DFT results

1. Si(100)-(2×1) surface made up of H–Si–Si–OH dimers with all OH groups on one side of the row, band of the O-H stretch of OH bonded to Hf and Si (one mode per cell) at the reacting site after the step O-H* + HfCl4 → O-HfCl3* + HCl, lateral cell size 1.2 nm²: rev-vdW-DF2 (remark: not checked against measurements; the product may have lower forms) I_IR per cell (E ⊥ surface) 22 km/mol
2. α-cristobalite SiO2(101) with 4.9 single silanols per nm², band of the Mo-O stretch of O bonded to Mo (one mode per cell) at the reacting site after the step O-H* + MoOCl4 → O-MoOCl3* + HCl, 1.6 nm² cell: r2SCAN+rVV10 (remark: not checked against measurements; the product may have lower forms) I_IR per cell (E ⊥ surface) 12 km/mol
3. β-Si3N4(0001) with 6.0 NH2/nm² and 6.0 NH/nm², band of the antisymmetric N-H stretch of NH2 bonded to Mo (mixed with the antisymmetric N-H stretch of NH2 bonded to Si; one mode per cell) at the reacting site after the step N-MoF5* + NH3 → N-MoF4(NH2)* + HF (earlier: MoF6 binds at N-H and loses F as HF; one surface proton had also moved), lateral cell size 1.5 nm²: GGA-PBEsol (remark: not checked against measurements; the product may have lower forms) I_IR per cell (E ⊥ surface) 11 km/mol